We ran DFT-r2SCAN on Ta2NbAu6Ga3 in Cmmm and found that its mean distance from Ta to its 12 nearest neighbours is 2.906 Å.

We ran DFT-r2SCAN on TaNb3Au6 in Amm2 and found that its mean distance from Ta to its 12 nearest neighbours is 2.893 Å.